1. CsNaV$_2$Cl$_8$ (cesium sodium vanadium chloride) (#148): r²SCAN+U+rVV10 magnetization M 0.33 μB/atom
2. K$_2$Fe(SeO$_4$)$_2$·2H$_2$O (#2): r²SCAN+U electron DOS effective mass 0.59 m_e, N$_C$ (300 K) 1.1e+19 cm⁻³, separation between the lowest conduction band and the next one of the same spin 1.04 eV, valence band DOS mass 26 m_e, effective density of states for holes at T = 300 K 3.3e+21 cm⁻³, energy separation to the next valence band of the same spin 1.29 eV
3. Y-Sc-Pd compound YSc$_3$Pd$_4$ (#123): r2SCAN volume 18.8 Å³ per atom
4. CaAg2Au8 (C2/m): r2SCAN ratio of absorption cross-section to particle volume for a small sphere suspended in water at wavelengths of 400 to 700 nm 30 μm²/μm³, ratio of absorption cross-section to particle volume for a small sphere suspended in water at wavelengths of 700 to 1350 nm 2.5 μm²/μm³
5. Sc-Hf-In compound ScHfIn (#107): r2SCAN mean ε2 over 800–2500 nm (interband only, no Drude term) 26
6. Hf$_2$GeSi (#38): r2SCAN Hf 5d electron count per atom (filled states) 3.3, centroid of the occupied Hf 5d PDOS (E$_F$ = 0) -2.88 eV, Ge 4s electron count per atom (filled states) 1.2, centroid of the occupied Ge 4s PDOS (E$_F$ = 0) -10.23 eV, Ge 4p electron count per atom (filled states) 2.9, centroid of the occupied Ge 4p PDOS (E$_F$ = 0) -4.40 eV
7. C8H8BrNO2 (P21): r²SCAN+rVV10 mean Bader atomic volume of carbon 9.3 Å³, mean Bader atomic volume of hydrogen 5.6 Å³, mean Bader atomic volume of oxygen 15.2 Å³, mean Bader atomic volume of nitrogen 16.8 Å³, mean Bader atomic volume of bromine 35.3 Å³
8. Co2PdTe6 (P-31m): r²SCAN+rVV10 shear elastic modulus 24.1 GPa, Young's modulus 63.4 GPa, Poisson ratio 0.32, crystal density 7.91 g/cc, incompressibility K 51.7 GPa, universal anisotropy 1.5
9. Ca-Au-In-Ga compound CaAuInGa (#36): r2SCAN second-order elastic constant C$_{11}$ 129 GPa, second-order elastic constant C$_{12}$ 42.6 GPa, second-order elastic constant C$_{13}$ 59.8 GPa, second-order elastic constant C$_{22}$ 119 GPa, second-order elastic constant C$_{23}$ 34.5 GPa, second-order elastic constant C$_{33}$ 98.0 GPa
10. TlAlP$_2$O$_7$ (#14): r2SCAN calculated direct band gap 5.10 eV, calculated band gap with SOC 4.78 eV
11. LiEuCo$_4$P$_4$ (lithium europium cobalt phosphide) (#123): r2SCAN unscreened free-carrier plasma energy ħω_p 3.63 eV, lowest principal unscreened plasma frequency 3.16 eV, lowest plasmon energy 18.39 eV, −ε′/ε″ (633 nm) 0.06, total solar absorptance of an opaque surface 46 %, visible light transmittance of a 10 nm film 33 %
12. Sr$_2$Au$_{15}$Sb$_2$ (strontium gold antimonide) (#166): r2SCAN mean Bader atomic volume of strontium 18.4 Å³, mean Bader atomic volume of gold 20.6 Å³, mean Bader atomic volume of antimony 24.0 Å³
13. CsK2InBi2 (Ibam): r²SCAN+rVV10 Cs 5p electron count per atom (filled states) 6.0, occupied Cs 5p band center relative to the valence band maximum -9.94 eV, K 3p electron count per atom (filled states) 6.0, occupied K 3p band center relative to the valence band maximum -14.89 eV, In 5s electron count per atom (filled states) 1.2, occupied In 5s band center relative to the valence band maximum -4.99 eV
14. Zr6NbZn5 (Immm): r2SCAN Zr 4d partial density of states at the Fermi level per eV per Zr atom 1.09, Nb 4d partial density of states at the Fermi level per eV per Nb atom 1.24, Zn 3d partial density of states at the Fermi level per eV per Zn atom 0.018
15. Ti$_2$N$_2$S (#194): r2SCAN magnitude of the N quadrupole coupling constant 0.096 MHz, highest NQR transition frequency for N 0.072 MHz, principal EFG component V$_{zz}$ at the S site 2.39 ×10²¹ V/m², η of the EFG at S 0.00, magnitude of the S quadrupole coupling constant 4.00 MHz, highest NQR transition frequency for S 2.00 MHz
16. Cu-Au-Al compound Cu$_2$Au$_4$Al (#139): r2SCAN ratio of absorption cross-section to particle volume for a small sphere suspended in water at wavelengths of 400 to 700 nm 25 μm²/μm³, ratio of absorption cross-section to particle volume for a small sphere suspended in water at wavelengths of 700 to 1350 nm 2.7 μm²/μm³